MoO2(acac)2 on B-precovered Mo(321) (16.2 B per nm²), 1.67 nm² cell, acac: acetylacetonate; r2SCAN+rVV10//rev-vdW-DF2 (remark: the same calculation in rev-vdW-DF2 missed its lab check on clean surfaces); adsorption energy ΔE_ads (exothermic negative): -4.85 eV
chd adsorbed on Rh(111) precovered with 1.9 (Cp) per nm², 1.57 nm² cell, chd: 1,3-cyclohexadiene; r2SCAN+rVV10//rev-vdW-DF2 (remark: the same calculation in rev-vdW-DF2 missed its lab check on clean surfaces; the slab's lower magnetic state isn't used); adsorption energy ΔE_ads (exothermic negative): -2.55 eV